crystal; system; functional; remark; result
wurtzite zinc(II) oxide; substitutional iridium impurity at the zinc site, charge +2, spin 1/2, about Cs symmetry, nucleus: O with 3 Zn at 2.01 to 2.03 Å and 1 Ir at 2.07 Å, 2.07 Å from the atom with the most spin; HSE; "sensitive to the k-mesh; rough, as it's sensitive to the k-mesh"; "principal ¹⁷O hyperfine value (smallest in size) -0.05 MHz; principal ¹⁷O hyperfine value (middle in size) 1.44 MHz; principal ¹⁷O hyperfine value (largest in size) -4.97 MHz; core-polarization part of the isotropic ¹⁷O hyperfine coupling 0.79 MHz"
amorphous multicomponent oxide with In, Ga and Zn cations in a mole ratio of 1:4:1; "13 non-hydroxyl O atoms (those within 4 Å of the defect) at interstitial H (charge +1; as a hydroxyl; nearest metals Ga at 2.5 Å, Ga at 2.6 Å, Ga at 2.6 Å, Ga at 3.1 Å and Ga at 3.2 Å)"; r²SCAN; "not checked against measurements; a learned potential made the glass; without the cell's charged background, about 0.2 eV higher per unit of positive charge"; mean initial-state O 1s binding-energy shift (relative to the same atoms without the defect) 0.11 eV
reaction Al(CH3)2Cl* → Al(CH3)Cl* + CH3* on Al/Ni-terminated NiAl(110) precovered with 2.4 dmap per nm²; 1.64 nm² cell, dmap: 1-dimethylamino-2-propoxide; harmonic transition-state theory on r2SCAN+rVV10//rev-vdW-DF2; "the same calculation in rev-vdW-DF2 missed its lab check on clean surfaces' barriers; the layer has a lower arrangement that the search missed; the barrier may be too high, as the path starts above the reactants' lowest state; the layer rearranges into a higher form than its reference, and a lower one may exist; may be too fast, as any rise to the separated fragments isn't counted"; "log10 of the forward rate constant in s⁻¹ (200 °C) 9.9; log10 of the forward rate constant in s⁻¹ (300 °C) 10.3; log10 of the forward rate constant in s⁻¹ (400 °C) 10.6"
wurtzite gallium(III) nitride; substitutional phosphorus impurity at the nitrogen site next to a beryllium interstitial, charge +1, spin 1/2, about Cs symmetry; DD-PBE0 on HSE06 geometries; this charge is never the stable one; "net spin on all the Be atoms 0.34 electrons; net spin on all the Ga atoms 0.26 electrons; net spin on all the N atoms 0.36 electrons; net spin on all the P atoms 0.04 electrons"